Q: What does harmonic transition-state theory on rev-vdW-DF2 give for the conversion of Ru(acac)2(CO)₂* to co-adsorbed Ru(acac)(CO)₂* and acac* on Ru(0001) covered beforehand with 12.6 Si per nm² (1.59 nm² cell, acac: acetylacetonate) (remark: this method missed its lab check on clean surfaces' barriers; the layer has a lower arrangement that the search missed; the search may have missed a lower arrangement of the layer; the path may rise further; only an estimate, as no saddle converged; may be too fast, as any rise to the separated fragments isn't counted)?
A: The log10 of the reactive sticking coefficient at 300 °C is -4.7.

Q: What does harmonic transition-state theory on optB88-vdW//rev-vdW-DF2 give for O–O bond cleavage (O₂* → 2 O*) on Rh(211) at a Cp precoverage of 1.7 per nm² (lateral cell area: 1.78 nm²) (remark: the same calculation in rev-vdW-DF2 missed its lab check on clean surfaces' barriers; the search may have missed a lower arrangement of the layer; any barrier to entering the layer is left out)?
A: The log10 of the reactive sticking coefficient at 300 °C, neglecting site blocking by the layer is 0.0.

Task: estimate the harmonic transition-state theory on r²SCAN+rVV10//rev-vdW-DF2 result for the reaction MoH2(EtCp)2* → MoH2(cyclo[C(CH2CH2)CHCHCHCH])(EtCp)* + H* on Mo(110) precovered with 1.7 (EtCp) per nm² (1.75 nm² cell) (remark: the same calculation in rev-vdW-DF2 missed its lab check on clean surfaces' barriers; may be too fast, as any rise to the separated fragments isn't counted).
Answer: log10 of the reactive sticking coefficient at 300 °C, neglecting site blocking by the layer 0.0

Task: estimate the harmonic transition-state theory on optB88-vdW//rev-vdW-DF2 result for dissociation of adsorbed Ir(hfac)(CO)₂ into adsorbed Ir(hfac)(CO) and adsorbed CO on Ir(111) carrying 23.0 preadsorbed B atoms per nm² (1.61 nm² cell, hfac: hexafluoroacetylacetonate) (remark: the same calculation in rev-vdW-DF2 missed its lab check on clean surfaces' barriers; the layer has a lower arrangement that the search missed; the surface itself rearranges; the layer rearranges into a higher form than its reference, and a lower one may exist; the search may have missed a lower arrangement of the layer; may be too fast, as any rise to the separated fragments isn't counted).
Answer: log10 of the reactive sticking coefficient at 300 °C 0.0

Task: estimate the harmonic transition-state theory on rev-vdW-DF2 result for Cu(hfac)(cod)(ads) → Cu(cyclo[CH₂CH₂CHCHCH₂CHCHCH])(hfac)(ads) + H(ads) on Al-terminated θ-CuAl₂(001) bearing 1.6 CH₃CH(CH₂)CH₃ per square nanometre (1.83 nm² cell, cod: 1,5-cyclooctadiene, hfac: hexafluoroacetylacetonate) (remark: this method missed its lab check on clean surfaces' barriers; the layer has a lower arrangement that the search missed; may be too fast, as any rise to the separated fragments isn't counted).
Answer: log10 of the reactive sticking coefficient at 300 °C, neglecting site blocking by the layer 0.0